Computed values

| Formula | Space group | Case | Method | Remark | Vacancy-induced change in total magnetic moment [Bohr magnetons] |
|---|---|---|---|---|---|
| AlHg2CuS4 | I-4 | V_S× | r²SCAN | - | 0.00 |
| In3ScS6 | R3 | V_In× | r2SCAN+rVV10 | - | 1 |
| In2HgSe3 | C2/m | V_In× | r2SCAN+rVV10 | - | 0.00 |
| AlAgSi3O8 | P-1 | V_O× | r²SCAN | - | 0.00 |
| BaAgAs | P63/mmc | neutral Ba vacancy | r²SCAN | - | 0.00 |
| NdCsS2 | P63/mmc | V_S× | r2SCAN+rVV10 | 4f moments left out | 0.98 |
| GaSiSe | R-3m | V_Se× | r2SCAN+rVV10 | - | 0.00 |
| CuNa2KO2 | I4mm | V_O× | r²SCAN | - | 0.00 |
| NiZrNa | Cmcm | V_Ni× | r²SCAN | - | 0.14 |
| SnAg4Se5 | I4/m | V_Ag× | r²SCAN | - | 0.00 |
| Mg3Nb6O11 | P-3m1 | neutral Nb vacancy | r²SCAN | - | 1 |
| GdFeO3-type TiYO3 | - | V_O× | r2SCAN+U | - | 0.00 |
| SnCdAsP | I212121 | V_Cd× | r2SCAN+rVV10 | - | 0.00 |
| Sn2Zn2As3N | C2 | V_Zn× | r²SCAN | - | 0.00 |
| Ti3CO2 | Fddd | V_O× | r²SCAN | - | 0.00 |
| trirutile Cr2TeO6 | - | V_O× | r2SCAN+U | - | 0.00 |